Simulation summary

According to PBE0-D3(BJ) on r2SCAN+rVV10 geometries, the reaction Si-O + H2O → Si-OH + H-O of one molecule with one Si-O bond in Al2SiO5 (amorphous) (attack on the Si of one SiO4 unit, at a 1.61 Å bond selected for a low-lying product, leaving O shared by 1 Si and 1 Al at an angle of 113°) (remark: the same calculation in r2SCAN+rVV10 missed its lab check on reaction energies; a learned potential made the glass; other bonds change too; the search is unsure in glasses with a metal) has a reaction energy (from the free gas and the empty glass, negative if favourable) of -1.03 eV.